DFT results

TiMo7 (P4/mmm, tetragonal), (001) biaxial strain, ε = -1%; r²SCAN; density of states within about 0.2 eV of the Fermi energy: 0.480 states/eV per atom; ΔE vs. the undeformed cell: 4.832 meV atom⁻¹; mean in-plane stress σ_∥ (positive = tensile): -5.145 GPa